Sc<sub>3</sub>Ta<sub>3</sub>Al<sub>2</sub>N<sub>2</sub> (Amm2, No. 38), uniaxial [100] strain of +3%; DFT-PBEsol; longest center-to-vertex distance in the N coordination polyhedron 2.283 Å; average strain perpendicular to the loading direction -0.823 %
Mg2Pt3O8 (R-3m), +1% biaxial strain in the (10-10) plane; DFT-PBEsol; c 14.66 Å; ρ 8.205 g/cc; mean NN distance 2.036 Å; shortest O nearest-neighbour distance 2.002 Å; longest center-to-vertex distance in the O coordination polyhedron 2.234 Å; strain component in the direction normal to (10-10) -0.744 %
ordered Mg<sub>0.25</sub>Cd<sub>0.25</sub>Zn<sub>0.5</sub>Te (Cm, No. 8), +1.5% (001) biaxial strain; DFT-PBEsol; atomic volume 31.0 Å³ per atom
CdBe<sub>4</sub>SSe<sub>4</sub> (Imm2, No. 44); DFT-PBEsol (remark: doubtful); direction-averaged hole mass m<sub>h</sub> (harmonic mean) 0.468 m0